Simulation summary

## gaseous CCl3O, name: trichloromethoxy radical
G0W0@ωB97X-D3(BJ)//ωB97X-D3(BJ) results
remark: not checked against measurements
binding energy of occupied level 1 (counted from the highest, with levels of like energy grouped): 11.8 eV
binding energy of occupied level 2 (counted from the highest, with levels of like energy grouped): 11.9 eV
binding energy of occupied level 3 (counted from the highest, with levels of like energy grouped): 12.1 eV
binding energy of occupied level 4 (counted from the highest, with levels of like energy grouped): 12.4 eV
binding energy of occupied level 5 (counted from the highest, with levels of like energy grouped): 12.6 eV
binding energy of occupied level 6 (counted from the highest, with levels of like energy grouped): 12.9 eV

## the reaction NbI5* → NbI4* + I* on Si-terminated NbSi2(10-12) precovered with 6.5 CH3 per nm², 1.53 nm² cell
harmonic transition-state theory on rev-vdW-DF2 results
remark: this method missed its lab check on clean surfaces' barriers; the barrier may be far too high, as the path may not begin at the reactant's lowest pose; the surface itself rearranges; the layer rearranges into a higher form than its reference, and a lower one may exist; may include a further rebuilding of the surface; may be too fast, as any rise to the separated fragments isn't counted
log10 of the reaction probability per collision from the gas (300 °C, if the layer doesn't block it): -14.1